Formula & Space group & Functional & E_f [eV atom⁻¹] \\
\hline
NaLaPb2O6 & P4/mmm, tetragonal & r²SCAN & -1.74 \\